DFT results

CHGNet 0.3.0 (machine-learned potential) run on Ga4InP5 (space group R3m), at 0.5 GPa finished: mean atomic volume = 21.6 Å3/atom
Tersoff (force field) run on Ge5Si3 (space group R3m), under biaxial strain of +3% in the (0001) plane finished: mean atomic volume = 22.6 Å3/atom
DFT-PBE run on VMgPCl (space group P4/mmm) finished: mean atomic volume = 17.7 Å3/atom
PET-MAD-S 1.6 (machine-learned potential) run on Y3Sc4GaN8 (space group Pmmm), -2% uniaxial strain along [100] finished: mean atomic volume = 12.3 Å3/atom